formula  space group  system  theory  remark  axial ⁴⁷Ti hyperfine coupling b (A∥ = a + 2b) [MHz]
monoclinic ZrO2  P21/c  C on O's site next to Ti on Zr's site, charge +1, spin 1/2, on the O site with 3 Zr at a mean 2.09 Å, about C1 symmetry, nucleus: Ti with 1 C at 1.97 Å and 6 O at 1.98 to 2.28 Å, part of the defect, 1.97 Å from the atom with the most spin  DD-PBE0 on HSE06 geometries  transition-metal guests' couplings missed their lab check; this charge is never the stable one; the orbital term is left out, and may be large  2.54
rutile titania  #136  F–F defect pair (F(O)–F(O)), charge +1, spin 1/2, about C1 symmetry, nucleus: Ti with 6 O at 2.01 to 2.04 Å, with the most spin  hybrid DFT (HSE06)  hardly checked against measurements for such a metal; this charge is never the stable one; the orbital term is left out, and may be large  13.2